When sulvanite-type copper tantalum sulfide (temperature: 300, mass of: Cu, mass: 16.0) is calculated with Boltzmann equation in the hybrid HSE06, with Cu's mass set to 16, the relative coherence contribution to the lattice thermal conductivity at 300 K (BTE, HSE06, mass of one element modified) is 1.68 %, the HSE06-BTE ratio of four-phonon to total scattering for heat-conducting modes at T = 300 K, with the mass of one atomic species altered is 9.9 %, the MFP above which phonons carry half of the heat at 300 K (HSE06 Boltzmann transport, mass of one element altered) is 104.7 nm, the HSE06 phonon BTE thermal conductivity in the a direction at 300 K with a modified mass for one atomic species is 7.88 W/(m K), the b-axis lattice thermal conductivity κ_lat at 300 K with mass substitution on one element (HSE06, phonon BTE) is 7.88 W/(m K) and the HSE06 phonon thermal conductivity in the c direction at 300 K from the Boltzmann transport equation with the mass of one atomic species changed is 7.88 W/(m K).
When the (110) facet of NbSiO4 (I4_1/amd, no. 141) is calculated with DFT-r2SCAN, the surface formation energy is 1.12 J/m².
When Ni3InGa2 (P6/mmm, no. 191) is calculated with DFT-PBEsol, the ΔEf is -0.36 eV per atom.
We ran DFT-r2SCAN on Pr4Ni3Ga (Pmm2, no. 25) and found that its D_calc is 7.19 g/cm^3, its formation energy ΔEcp relative to the most competing phases is 21 meV per atom and its DOS at EF is 0.72 per eV per atom.